Calculated properties

| Formula | Symmetry | System | Method | Remark | Result | expt. |
|---|---|---|---|---|---|---|
| SrMg$_{2}$As$_{2}$ | P$\bar{3}$m1 | at 600 kelvin | r2SCAN+rVV10 | - | κ$_{L}$ along a 4.1 W m-1 K-1; phonon thermal conductivity along b 4.1 W m-1 K-1; LTC along the c-axis 3.8 W m-1 K-1 | - |
| Sr$_{5}$As$_{2}$P$_{6}$ | C2/m | at 300 kelvin | r2SCAN+rVV10 | - | lattice thermal conductivity 3.1 W m-1 K-1; phonon thermal conductivity of the isotopically pure crystal 3.1 W m-1 K-1; lattice thermal conductivity at a grain size of 100 nm 2.0 W m-1 K-1; lattice thermal diffusivity 2.1 mm²/s; C$_{V}$/V 1.45 MJ/(m³ K); heat-capacity-weighted anharmonic linewidth (% of frequency) 1.3 | - |
| GaCrGeO$_{6}$ | P4$_{2}$nm | at 600 kelvin | r2SCAN+U | - | κ$_{L}$ along a 4.9 W m-1 K-1; phonon thermal conductivity along b 4.9 W m-1 K-1; LTC along the c-axis 6.3 W m-1 K-1 | - |
| NbO(PO4) | P4/n | at 600 K | r²SCAN | - | lattice thermal conductivity 4.7 W m-1 K-1; phonon thermal conductivity of the isotopically pure crystal 4.7 W m-1 K-1; lattice thermal conductivity at a grain size of 100 nm 3.9 W m-1 K-1; lattice thermal diffusivity 1.6 mm²/s; C$_{V}$/V 2.96 MJ/(m³ K); heat-capacity-weighted anharmonic linewidth (% of frequency) 3.2 | - |
| CaSc$_{2}$VO$_{6}$ | P1 | at 300 kelvin | r2SCAN+U | - | κ$_{L}$ along a 6.0 W m-1 K-1; phonon thermal conductivity along b 5.8 W m-1 K-1; LTC along the c-axis 5.7 W m-1 K-1 | - |
| TlSe-type KInS2 | I4/mcm | at 300 K | r²SCAN | - | lattice thermal conductivity 2.6 W m-1 K-1; phonon thermal conductivity of the isotopically pure crystal 2.6 W m-1 K-1; lattice thermal conductivity at a grain size of 100 nm 2.0 W m-1 K-1; lattice thermal diffusivity 1.7 mm²/s; C$_{V}$/V 1.51 MJ/(m³ K); heat-capacity-weighted anharmonic linewidth (% of frequency) 4.0 | - |
| AsS$_{2}$ | P2$_{1}$ | at 300 kelvin | r2SCAN+rVV10 | - | κ$_{L}$ along a 1.7 W m-1 K-1; phonon thermal conductivity along b 1.2 W m-1 K-1; LTC along the c-axis 1.9 W m-1 K-1 | - |
| Sr$_{4}$CaO$_{5}$ | I4/m | at 300 kelvin | r²SCAN | - | lattice thermal conductivity 6.4 W m-1 K-1; phonon thermal conductivity of the isotopically pure crystal 6.4 W m-1 K-1; lattice thermal conductivity at a grain size of 100 nm 3.3 W m-1 K-1; lattice thermal diffusivity 2.9 mm²/s; C$_{V}$/V 2.23 MJ/(m³ K); heat-capacity-weighted anharmonic linewidth (% of frequency) 3.6 | - |
| PtSe4 | P21/c | at 600 K | r2SCAN+rVV10 | metallic, and in good metals electrons carry most of the heat; the lattice part leaves out scattering by electrons, so may be too high | lattice thermal conductivity 2.6 W m-1 K-1; phonon thermal conductivity of the isotopically pure crystal 2.6 W m-1 K-1; lattice thermal conductivity at a grain size of 100 nm 1.9 W m-1 K-1; lattice thermal diffusivity 1.5 mm²/s; C$_{V}$/V 1.80 MJ/(m³ K); heat-capacity-weighted anharmonic linewidth (% of frequency) 2.0 | - |
| Cu(IO3)2·2H2O | P21/c | at 300 K | r2SCAN+rVV10 | - | κ$_{L}$ along a 2.8 W m-1 K-1; phonon thermal conductivity along b 2.0 W m-1 K-1; LTC along the c-axis 2.2 W m-1 K-1 | - |
| Sr$_{3}$Y(BO$_{3}$)$_{3}$ | R$\bar{3}$ | at 300 kelvin | r²SCAN | - | lattice thermal conductivity 1.1 W m-1 K-1; phonon thermal conductivity of the isotopically pure crystal 1.1 W m-1 K-1; lattice thermal conductivity at a grain size of 100 nm 1.0 W m-1 K-1; lattice thermal diffusivity 0.50 mm²/s; C$_{V}$/V 2.20 MJ/(m³ K); heat-capacity-weighted anharmonic linewidth (% of frequency) 5.4 | thermal conductivity = 1.4 W/(m K) (undoped host) |
| BaMnO$_{3}$ | P6$_{3}$cm | at 600 kelvin | r2SCAN+U | - | lattice thermal conductivity 6.2 W m-1 K-1; phonon thermal conductivity of the isotopically pure crystal 6.3 W m-1 K-1; lattice thermal conductivity at a grain size of 100 nm 5.6 W m-1 K-1; lattice thermal diffusivity 2.2 mm²/s; C$_{V}$/V 2.80 MJ/(m³ K); heat-capacity-weighted anharmonic linewidth (% of frequency) 3.9 | - |
| Ti$_{5}$Si$_{4}$ | P4$_{1}$2$_{1}$2 | at 300 kelvin | r²SCAN | metallic, and in good metals electrons carry most of the heat; the lattice part leaves out scattering by electrons, so may be too high | lattice thermal conductivity 9.0 W m-1 K-1; phonon thermal conductivity of the isotopically pure crystal 9.2 W m-1 K-1; lattice thermal conductivity at a grain size of 100 nm 5.5 W m-1 K-1; lattice thermal diffusivity 3.8 mm²/s; C$_{V}$/V 2.34 MJ/(m³ K); heat-capacity-weighted anharmonic linewidth (% of frequency) 0.48 | - |
| hexagonal GaTe | P6$_{3}$/mmc | at 600 kelvin | r2SCAN+rVV10 | - | lattice thermal conductivity 5.5 W m-1 K-1; phonon thermal conductivity of the isotopically pure crystal 5.6 W m-1 K-1; lattice thermal conductivity at a grain size of 100 nm 3.4 W m-1 K-1; lattice thermal diffusivity 4.0 mm²/s; C$_{V}$/V 1.35 MJ/(m³ K); heat-capacity-weighted anharmonic linewidth (% of frequency) 1.7 | - |
| τ7-Fe$_{2}$Al$_{3}$Si$_{3}$ | - | at 300 kelvin | r²SCAN | metallic, and in good metals electrons carry most of the heat; the lattice part leaves out scattering by electrons, so may be too high | κ$_{L}$ along a 2.5 W m-1 K-1; phonon thermal conductivity along b 2.5 W m-1 K-1; LTC along the c-axis 2.6 W m-1 K-1 | - |
| Ba2ZnAs2 | Cmc21 | at 300 K | r2SCAN+rVV10 | - | κ$_{L}$ along a 2.8 W m-1 K-1; phonon thermal conductivity along b 0.87 W m-1 K-1; LTC along the c-axis 1.2 W m-1 K-1 | - |